* CoMn (Cmme): r2SCAN V/N 12.2 Å^3/atom
* Ca2Mg6Y (P6/mmm): r2SCAN plasma frequency 4.17 eV, RMS Fermi velocity 4.83 ×10⁵ m/s, electrical resistivity times electron MFP 15.0 ×10⁻¹⁶ Ω m², minimum plasma energy ħω_p 3.80 eV, maximum plasma frequency 4.82 eV, ρ_0λ along the best axis 11.1 ×10⁻¹⁶ Ω m²
* CFeGe2MnSc2 (Cm): r2SCAN mean Bader atomic volume of scandium 10.9 Å³, mean Bader atomic volume of manganese 12.2 Å³, mean Bader atomic volume of iron 12.8 Å³, mean Bader atomic volume of germanium 21.8 Å³, mean Bader atomic volume of carbon 14.0 Å³
* platinum silicide (PtSi) (I4/mcm): r2SCAN bulk elastic modulus 137 GPa